Computed values

We ran r2SCAN meta-GGA on the 193Ir Mössbauer spectrum of IrMg2Ni3 [R-3m, rhombohedral] and found that its Mössbauer quadrupole splitting of iridium is -2.74 mm/s, its main component V_zz of the EFG tensor at Ir is -17.8 ×10²¹ V/m² and its quadrupole asymmetry parameter for iridium is 0.00.

When the 193Ir Mössbauer spectrum of IrLa4Se2Te [P2/m, monoclinic] is calculated with r2SCAN+rVV10, the Mössbauer quadrupole splitting of iridium is -8.48 mm/s, the main component V_zz of the EFG tensor at Ir is -54.5 ×10²¹ V/m² and the quadrupole asymmetry parameter for iridium is 0.22.